Computed values

Mg₄ZnSe₅ (space group R3̄m); HSE06; computed E_g^dir 2.340 eV
GeMg₃O₄ (space group R3̄m); HSE06; computed E_g^dir 3.350 eV
C₂₀H₁₄F₄O₄ (space group P1̄); rVV10; computed E_g^dir 2.351 eV
KAuCl₄ (space group C2/c), constrained to the RbAuCl₄ lattice; HSE06; computed E_g^dir 3.253 eV